Simulation summary

| crystal | symmetry | case | measured | theory | remark | result |
|---|---|---|---|---|---|---|
| B2 AlCo | Pm-3m, cubic | +1% (001) biaxial strain, out-of-plane dimension fixed | - | GGA-PBE | - | density of states within about 0.2 eV of the Fermi level 0.462 states/eV per atom; mean Fermi velocity 3.048 10⁵ m/s; energy relative to the unstrained cell 2.854 meV/atom; mean in-plane stress, positive in tension 3.966 GPa |
| Rb2CsScF6 | I4/m | +1.2% biaxial strain in the (110) plane | - | r²SCAN | - | energy relative to the unstrained cell 0.852 meV/atom; mean in-plane stress, positive in tension 0.761 GPa |
| Ba3Ti2SnO9 | P4/mmm | at 4 GPa | - | r²SCAN | - | volume 13.0 Å³/atom |
| Ag2PtH2 | Immm, orthorhombic | [010] axis strained uniaxially by +0.75% | - | PET-MAD-S 1.6 (machine-learned potential) | - | volume 11.9 Å³/atom |
| TaWC2 | P4/mmm | +3.6% biaxial strain in the (100) plane, other dimensions held | - | GGA-PBE | - | density of states within about 0.2 eV of the Fermi level 0.459 states/eV per atom; mean Fermi velocity 7.383 10⁵ m/s; mean in-plane stress, positive in tension 24.37 GPa |
| Sr3B2Mn3O12 | P-62m, hexagonal | - | - | r²SCAN | - | largest spin moment on one atom 2.920 μB |
| Ge2BiGaTe5 | P3m1, trigonal | uniaxially strained by +3% along [1-100], zero transverse strain | - | rev-vdW-DF2 | - | uniaxial stress, positive in tension 1.286 GPa |
| SrCl2 | Pnnm, orthorhombic | - | SrCl2 (Fm-3m): refractive index 1.65 (at 589 nm); SrCl2 (fluorite, Fm-3m): electronic permittivity 2.72 | GGA-PBEsol | - | mean electronic relative permittivity 2.652; long-wavelength refractive index (mean over directions) 1.629 |
| ZnAl5O8 | F-43m, cubic | - | - | GGA-PBEsol | - | density of states within about 0.4 eV of the Fermi level 0.090 states/eV per atom |
| GaAlN2 | P3m1 | - | - | GGA-PBE | without LO-TO splitting | highest zone-center phonon frequency 685 cm-1 |
| NbVO4 | Cmmm, orthorhombic | - | - | r²SCAN | doubtful: it includes the strain energy of another functional's geometry | formation energy -2.70 eV/atom |
| GaN | P63/mmc, hexagonal | under an applied pressure of 2 GPa | GaN (2H, P63mc) at ambient pressure: band gap 3.44 eV (direct) | GW (G0W0 from PBE) | - | calculated smallest direct gap 2.622 eV |
| MgCdZn3O5 | R3m | - | - | LDA | - | calculated smallest direct gap 0.391 eV |
| spinel CdY2S4 | Fd-3m, cubic | (001) plane strained biaxially by +1% | - | GGA-PBEsol | doubtful | static dielectric constant 14.5 |
| Au2Cl3 | R-3c, rhombohedral | lattice fixed to that of Li2Cl3 | - | revPBE | - | density of states within about 0.2 eV of the Fermi level 0.716 states/eV per atom |
| Ni2Cu3MnO6 | P-3m1, trigonal | - | - | PBE+U | - | net magnetic moment 0.50 μB/atom |